{"formula": "α-cristobalite SiO2(101) with 4.9 single silanols per nm²", "case": "band of the antisymmetric C-H stretch of CH3 bonded to O (4 modes per cell) at the reacting site after the step O-H* + Si(nPr)(OMe)3 → O-Si(nPr)(OMe)2* + MeOH, 1.6 nm² cell", "xc": "r2SCAN+rVV10", "remark": "such values missed their lab check in r2SCAN+rVV10; the product may have lower forms", "harmonic vibrational frequency of the band's lowest mode [cm-1]": 3090, "harmonic vibrational frequency of the band's highest mode [cm-1]": 3138, "harmonic wavenumber for polarization perpendicular to the surface [cm-1]": 3098, "band position (harmonic, electric vector parallel to the surface) [cm-1]": 3111}
{"formula": "Si2H6 adsorbed on bare θ-TaN(0001), ending in Ta", "case": "coverage 1.12 per nm², intact", "xc": "RPBE", "remark": "partly dissociated, with a bond stretched by over 18%; the surface is metastable, as it has a lower form; at best metastable, as a reacted form is lower in r2SCAN+rVV10", "shortest Si-Ta bond length between adsorbate and surface [angstrom]": 2.59}